formula & space group & case & theory & remark & result \\
\hline
Ca2MnO4 & Pbam & (010) surface, 9.2 Å film & HSE06 & - & mean distance to the nearest neighbour 1.996 Å; distance between the film's outermost nuclei 8.023 Å; shortest distance between two atoms 1.850 Å \\
Al$_2$Co$_3$Cu & P3m1 & (11-20) facet, 7.8 Å film & PBEsol & - & mean distance to the nearest neighbour 2.371 Å; distance between the film's outermost nuclei 6.965 Å; shortest distance between two atoms 2.288 Å \\
RuSeSn & - & slab model of the (010) surface, about 9 Å thick (on the ordered crystal's own axes), with Te for the outermost Se & PBEsol & - & mean distance to the nearest neighbour 2.467 Å; height between the outermost atoms 8.737 Å; distance from a replaced site to the nearest atom of the rest of the film 2.558 Å \\
SrFeO6I & P312 & (11-20) surface, 10.4 Å film & HSE06 & not the ground state & mean distance to the nearest neighbour 1.879 Å; distance between the film's outermost nuclei 9.425 Å; shortest distance between two atoms 1.661 Å \\
Ag$_2$Cu$_3$ & P4/mmm & (101) facet, 8.3 Å film & r²SCAN & - & mean distance to the nearest neighbour 2.530 Å; distance between the film's outermost nuclei 7.574 Å; shortest distance between two atoms 2.372 Å \\
Pd & - & (111) facet, 4.5 Å film & r²SCAN & - & mean distance to the nearest neighbour 2.768 Å; distance between the film's outermost nuclei 2.268 Å; shortest distance between two atoms 2.768 Å \\
Na3Ba3As2Bi & P-62m & (10-10) surface, 7.1 Å film & HSE06 & - & mean distance to the nearest neighbour 3.067 Å; distance between the film's outermost nuclei 6.069 Å; shortest distance between two atoms 2.967 Å \\
Ga$_3$N$_2$P & Imm2 & (100) facet, 10.2 Å film & HSE06 & - & mean distance to the nearest neighbour 1.984 Å; distance between the film's outermost nuclei 9.576 Å; shortest distance between two atoms 1.856 Å \\
ordered Cd$_{0.75}$Hg$_{0.25}$S$_{0.75}$Se$_{0.25}$ & Cm & (010) facet, 6.3 Å film & HSE06 & - & mean distance to the nearest neighbour 2.498 Å; distance between the film's outermost nuclei 4.665 Å; shortest distance between two atoms 2.444 Å \\
Pd$_3$Te$_2$ & Ibam & (010) facet, 10.9 Å film & r²SCAN & - & mean distance to the nearest neighbour 2.652 Å; distance between the film's outermost nuclei 8.760 Å; shortest distance between two atoms 2.582 Å \\
AgIn$_5$La$_6$ & Cmmm & (010) facet, 8.2 Å film & r²SCAN & - & mean distance to the nearest neighbour 3.358 Å; distance between the film's outermost nuclei 5.731 Å; shortest distance between two atoms 3.325 Å \\
PdPt$_4$Ru & P4/mmm & (110) facet, 3.9 Å film & r²SCAN & - & mean distance to the nearest neighbour 2.618 Å; distance between the film's outermost nuclei 2.044 Å; shortest distance between two atoms 2.430 Å \\
Al$_2$CTa$_3$ & P4$_1$32 & (001) facet, 5.3 Å film & r²SCAN & - & mean distance to the nearest neighbour 2.277 Å; distance between the film's outermost nuclei 4.460 Å; shortest distance between two atoms 2.006 Å \\
La$_2$STe$_2$ & Cmc2$_1$ & (100) facet, 9.0 Å film & HSE06 & - & mean distance to the nearest neighbour 2.915 Å; distance between the film's outermost nuclei 7.367 Å; shortest distance between two atoms 2.609 Å \\
Ca$_2$IrMg$_3$ & P6$_3$/mmc & (10-10) facet, 10.2 Å film & r²SCAN & - & mean distance to the nearest neighbour 2.935 Å; distance between the film's outermost nuclei 8.387 Å; shortest distance between two atoms 2.765 Å \\
Mo$_4$Nb$_2$W & Fmm2 & (100) facet, 6.3 Å film & r²SCAN & - & mean distance to the nearest neighbour 2.525 Å; distance between the film's outermost nuclei 4.850 Å; shortest distance between two atoms 2.420 Å \\
AlGaLaPd & R3m & (11-20) facet, 6.4 Å film & r²SCAN & - & mean distance to the nearest neighbour 2.663 Å; distance between the film's outermost nuclei 4.340 Å; shortest distance between two atoms 2.450 Å \\
LaAt3 & Cmcm & sheet, 2 layers & r2SCAN+D3(BJ) & - & mean distance to the nearest neighbour 3.343 Å; height between the outermost atoms 12.37 Å; mean spacing of the layers 7.334 Å \\
Ni$_4$Pt$_5$ & - & slab model of the (001) surface, about 8 Å thick ({210} on the underlying cubic axes), with Au for the outermost Ni & PBEsol & - & mean distance to the nearest neighbour 2.645 Å; height between the outermost atoms 7.087 Å; distance from a replaced site to the nearest atom of the rest of the film 2.673 Å \\
HfCu2In & - & (110) film, about 9 Å thick, with Au for the outermost Cu & PBEsol & - & mean distance to the nearest neighbour 2.710 Å; height between the outermost atoms 7.589 Å; distance from a replaced site to the nearest atom of the rest of the film 2.742 Å \\
Co$_2$NiRu$_2$Si$_{10}$ & C2/m & (110) facet, 9.1 Å film & r²SCAN & - & mean distance to the nearest neighbour 2.291 Å; distance between the film's outermost nuclei 8.601 Å; shortest distance between two atoms 2.198 Å \\
Al$_5$Ti$_6$W & Cmmm & (010) facet, 12.3 Å film & r²SCAN & - & mean distance to the nearest neighbour 2.744 Å; distance between the film's outermost nuclei 10.36 Å; shortest distance between two atoms 2.684 Å \\
ordered TiS$_{0.5}$Te$_{1.5}$ & Pm & 2D slab, 2 layers & r2SCAN+D3(BJ) & - & mean distance to the nearest neighbour 2.585 Å; height between the outermost atoms 10.14 Å; mean spacing of the layers 6.598 Å \\
CrN$_5$Ti$_2$Zr$_2$ & I4mm & (110) facet, 6.6 Å film & r²SCAN & not the ground state & mean distance to the nearest neighbour 2.085 Å; distance between the film's outermost nuclei 4.681 Å; shortest distance between two atoms 1.959 Å \\
ordered Hf$_{0.5}$Ti$_{0.5}$VN$_2$ & R3m & (11-20) facet, 6.0 Å film & r²SCAN & - & mean distance to the nearest neighbour 1.967 Å; distance between the film's outermost nuclei 4.766 Å; shortest distance between two atoms 1.882 Å \\
Mn2Fe2Co & R-3m & (10-11) surface, 8.4 Å film & PBEsol & doubtful & mean distance to the nearest neighbour 2.370 Å; distance between the film's outermost nuclei 7.995 Å; shortest distance between two atoms 2.329 Å \\
RhIr2Te6 & C2/m & (100) surface, 10.0 Å film & r²SCAN & - & mean distance to the nearest neighbour 2.594 Å; distance between the film's outermost nuclei 8.469 Å; shortest distance between two atoms 2.535 Å \\
MnFeCoNi & I-4m2 & (100) surface, 6.9 Å film & PBEsol & doubtful & mean distance to the nearest neighbour 2.417 Å; distance between the film's outermost nuclei 5.606 Å; shortest distance between two atoms 2.399 Å \\
ordered Mg$_{0.2}$Cd$_{0.2}$Zn$_{0.6}$Te & Imm2 & (100) facet, 8.8 Å film & HSE06 & - & mean distance to the nearest neighbour 2.662 Å; distance between the film's outermost nuclei 7.315 Å; shortest distance between two atoms 2.604 Å \\
Al$_3$CoNi$_2$Ru$_2$ & R3m & (11-20) facet, 10.2 Å film & r²SCAN & - & mean distance to the nearest neighbour 2.476 Å; distance between the film's outermost nuclei 8.418 Å; shortest distance between two atoms 2.415 Å \\
As$_2$STe$_2$ & R-3m & 2D slab, 1 layer & HSE06+D3 & - & mean distance to the nearest neighbour 2.735 Å; height between the outermost atoms 6.346 Å; lattice constant a 3.865 Å \\
TaTiW & P3m1 & (11-20) facet, 11.3 Å film & r²SCAN & - & mean distance to the nearest neighbour 2.680 Å; distance between the film's outermost nuclei 8.954 Å; shortest distance between two atoms 2.640 Å \\